Computed values

* trigonal Cr2Mo4O9 (P-3c1): hybrid DFT (HSE06) computed minimum direct band gap 1.74 eV, ρ 6.63 g/cc
* monoclinic Bi4PoTe4Se (Pm): rev-vdW-DF2 heat of formation -0.24 eV atom⁻¹
* orthorhombic MnCrBO4 (Pnma): hybrid DFT (HSE06) computed E_gap 3.11 eV
* monoclinic AgBi2GaO5 (P2_1): r2SCAN+rVV10 ρ 8.38 g/cc, ΔE vs. competing phases 63 meV per atom, cohesive energy (E_coh) 4.17 eV atom⁻¹
* As (P-3m1): r2SCAN+rVV10 net magnetic moment μ 0.00 Bohr magnetons per atom
* rhombohedral Ca3Y3Ni4Al6O24 (R-3c): DFT (r2SCAN) largest site-resolved magnetic moment 0.88 μ_B, net magnetization 0.03 T, energy advantage of parallel spin alignment over the best alternative arrangement 16 meV per magnetic atom
* trigonal Ca3ZrSe4 (P3m1): hybrid DFT (HSE06) computed E_gap 0.50 eV
* monoclinic Sn2RuSe6 (C2/m): r2SCAN+rVV10 mean atomic volume 24.4 Å³ per atom